Formula & Case & Functional & PE at 37.58 fs, referenced to the perfect lattice [eV] & PE at 55.97 fs, referenced to the perfect lattice [eV] & PE at 83.86 fs, referenced to the perfect lattice [eV] & PE at 122.43 fs, referenced to the perfect lattice [eV] & PE at 184.24 fs, referenced to the perfect lattice [eV] & PE at 275.46 fs, referenced to the perfect lattice [eV] \\
\hline
Si$_{3}$N$_{4}$ (trisilicon tetranitride) & primary Si recoil, β-Si3N4 structure, bonded to 4 N, 182-atom cell at 0 K, kicked about 3° off the line of one of its bonds, towards that neighbour, 3° from pointing at a bonded neighbour, 90° from the c axis, on a line that passes 0.1 Å from the N atom 1.7 Å ahead, one trajectory after a recoil of 22.6 eV & r2SCAN molecular dynamics & 15.72 & 15.73 & 14.90 & 14.82 & 14.10 & 13.09 \\